{"compound": "bare W(110)", "system": "HfI4 adsorbed on a full inhibitor layer of acetic acid (bound by AcOH → C2H3O2* + ½ H2; 7.4 per nm²), 1.48 nm² cell", "method": "rev-vdW-DF2//r²SCAN+rVV10", "remark": "not checked against measurements", "energy of molecular adsorption, with negative values meaning bound [eV]": -0.44}
{"compound": "NH adlayer on Si-terminated TaSi₂(101̄2)", "system": "cell cross-section 1.53 nm^2", "method": "rev-vdW-DF2", "remark": "not checked against measurements", "E_f per adsorbate at 0.7 nm⁻² (average, referenced to NH₃(g) and H₂(g)) [eV]": -1.12}
{"compound": "dissociation of adsorbed SiH₃CH₃ into adsorbed CH₃ and SiH₃ on Si-terminated ZrSi₂(021) (lattice parameters c < a < b)", "method": "rev-vdW-DF2", "breaking C-Si bond distance at the TS [Å]": 2.24, "TS imaginary mode frequency with a frozen slab (absolute value) [cm^-1]": 179, "Bader charge on the adsorbate in the transition state (net) [e]": -0.45, "ZPE difference between transition state and initial state [eV]": -0.04}
{"compound": "low-density amorphous InGaZnO₄ (5.53 g/cm³)", "system": "In atom (bonded to 5 O; 3.08 Å from the defect) at an O vacancy (charge +2; the missing O was bonded to 3 In and 1 Ga; nearest metals Ga at 2.1 Å, In at 2.4 Å, In at 2.4 Å, In at 2.6 Å and In at 3.1 Å)", "method": "LAK on r²SCAN geometries", "remark": "such values missed their lab check, which had only other elements; a learned potential made the glass", "¹¹⁵In quadrupolar coupling constant C_Q [MHz]": -213}
{"compound": "monoclinic hafnium oxide", "space_group": "P2₁/c", "system": "pair made of a Ti substitutional on Hf and the H interstitial, charge 0, spin 1/2, about C1 symmetry, nucleus: Ti with 7 O at 2.08 to 2.20 Å and 1 H at 2.20 Å, part of the defect and with the most spin", "method": "r²SCAN on HSE06 geometries", "remark": "not checked against measurements", "⁴⁷Ti quadrupolar coupling constant [MHz]": 46.9}
{"compound": "the aqueous cleavage of the Hf-O bond of Hf(OH)3-OHf(OH)3 (a cluster model of HfO2) by HF", "system": "3 further explicit waters, etchant at 1 mol/L, a path on which the metal first binds the new group", "method": "ωB97M-V/C-PCM//B3LYP-D4", "remark": "this method missed its lab check; includes the metal's uptake of water; the metal may hold too few waters; forms with a further bridge, which can be much lower, were left out", "complexation free energy at 25 °C (reactant complex minus separated reactants) [kJ mol⁻¹]": -124.1, "Gibbs free energy change at 25 °C from the separated reactants to transition state 1 (Hf-F bond-forming step) [kJ mol⁻¹]": -94.9, "relative free energy of the pre-cleavage intermediate carrying a new non-aqua ligand on the metal (25 °C, sum of isolated reactants set to zero) [kJ mol⁻¹]": -206.6, "free-energy change from the separated reactants to the second transition state (Hf–O bond scission accompanied by hydrogen transfer) at 25 °C [kJ mol⁻¹]": -137.2, "ΔG of the product complex vs. separated reactants (25 °C) [kJ mol⁻¹]": -151.1}
{"compound": "amorphous SiO₂ dried to 1.4 free OH per nm², with strained Si atoms exposed", "system": "reaction [C2H6N]* + MoO2Cl2 → Cl* + [C2H6N]MoO2Cl at a full inhibitor layer of (dimethylamino)trimethylsilane (bound by SiMe3(NMe2) → SiC3H9* + C2H6N*; 0.7 per nm²), in-plane cell area 1.45 nm², pressure of the gas 10 Pa", "method": "transition-state theory on r²SCAN+rVV10", "remark": "not checked against measurements; one patch of a glass that a learned potential made; the slab has a lower form; with estimated vibrations", "log₁₀ of the Arrhenius prefactor for the surface reaction starting from the adsorbed state, in s⁻¹, at 400 °C": 12.4, "base-10 logarithm of the unimolecular rate constant from the adsorbed state in s⁻¹ at 400 °C": -2.7}
{"compound": "Cl-loss channel forming Co(NH₂)⁻ in DEA to gaseous CoCl(NH₂)", "method": "PBE0-D3(BJ)//ωB97X-D3(BJ)", "remark": "not checked against measurements", "thermochemical threshold at 0 K [eV]": 3.61}
{"compound": "amorphous oxide with a metal composition of In:Ga:Zn = 2:1:1", "system": "In atom (bonded to 5 O; 2.59 Å from the defect) at interstitial H (charge +1; as a hydroxyl; nearest metals Zn at 2.6 Å, In at 2.6 Å, In at 2.6 Å, Zn at 3.0 Å and Ga at 3.0 Å)", "method": "LAK on r²SCAN geometries", "remark": "such values missed their lab check, which had only other elements; a learned potential made the glass; the sign means little, as η is near 1", "¹¹⁵In quadrupolar coupling constant C_Q [MHz]": -128}
{"compound": "beta-silicon nitride", "system": "pair made of a C substitutional on Si and a P substitutional on Si, charge 0, spin 1/2, about C1 symmetry, nucleus: Si with 4 N at 1.73 to 1.77 Å, 3.0 Å from the atom with the most spin", "method": "DD-PBE0 on HSE06 geometries", "spin density integrated over the atom's Voronoi cell [electrons]": 0.021}
{"compound": "neutral Sr atom interacting with a neutral Pt atom in vacuum", "system": "lowest-energy electronic solution found, head-on encounter, energy as E_CM", "method": "scalar-relativistic ωB97M-V", "remark": "not checked against measurements; lacks spin-orbit coupling, which matters here", "classical turning point at 1 eV [Å]": 1.873, "classical turning point at 3 eV [Å]": 1.794, "classical turning point at 10 eV [Å]": 1.634, "classical turning point at 30 eV [Å]": 1.433, "classical turning point at 100 eV [Å]": 1.182}
{"compound": "initially unpassivated molybdenum (100) surface with nitrogen adsorbed to an areal density of 7.6 atoms/nm²", "system": "0.79 nm^2 surface supercell", "method": "r²SCAN+rVV10", "remark": "r2SCAN+rVV10's magnetism here may be an artefact; this method missed its lab check on level shifts", "φ [eV]": 3.58, "work function change upon surface modification [eV]": -0.57}